## Zn6WO8 in No. 225
DFT-r2SCAN results
bulk modulus: 129 GPa